First-principles data

[r²SCAN on r²SCAN+rVV10 geometries] unsupported 6-cation-layer (001) slab cleaved from ferroelectric o-Hf₀.₅Zr₀.₅O₂ (Pca21), [001] polar axis, alternating Hf/Zr cation planes, F⁻ adsorption on the positive face and F-for-O substitution on the negative face, 3 of each per 53 Å² (1×2) cell (remark: not checked against measurements): energy of the parent bulk crystal relative to the bulk monoclinic (P21/c) phase = 55.3 meV per cation
[r²SCAN+rVV10] t-ZrO₂ (100) slab in vacuum (P42/nmc, 6 cation layers), 3.6 x 3.6 x 5.2 Å reference cell for hkl, uncovered surfaces (remark: not checked against measurements): energy of the parent bulk crystal relative to the bulk monoclinic (P21/c) phase = 60.9 meV per cation
[LDA on r²SCAN+rVV10 geometries] a free-standing (001) film of 2 cation layers cut from tetragonal (P42/nmc) HfO2, indexed on a 3.6 × 3.6 × 5.2 Å cell, with 2 × (O replaced by 2 F) on each face per 25 Å² cell (remark: not checked against measurements): energy of the parent bulk crystal relative to the bulk monoclinic (P21/c) phase = 114.6 meV per cation